a-SiO2 surface at a coverage of 4.1 OH/nm², band of the rock of CH3 bonded to N (the 2nd highest in wavenumber of 6 such; one mode per cell) at the reacting site after the step O-H* + SiMe2(NMe2)2 → O-SiMe(NMe2)2* + CH4, supercell cross-section 1.5 nm² by rev-vdW-DF2 (remark: such values missed their lab check in r2SCAN+rVV10; one small patch, and a learned potential made the glass; the product may have lower forms) -> harmonic frequency 1227 cm⁻¹